Q: What does PET-MAD-S 1.6 (machine-learned potential) give for RbKMgH4 in No. 107?
A: The V/N is 16.3 A^3/atom.

Q: What does PET-OMAD-S+D3(BJ) (machine-learned potential) give for SrMg5Te5Se in Cm?
A: The V/N is 25.1 A^3/atom.

Task: estimate the PET-OMAD-S (machine-learned potential) result for Si11Ge in No. 5.
Answer: V/N 17.7 A^3/atom

Task: estimate the MACE-MPA-0 (machine-learned potential) result for Lu4Zr3TiO14 in No. 166.
Answer: V/N 12.6 A^3/atom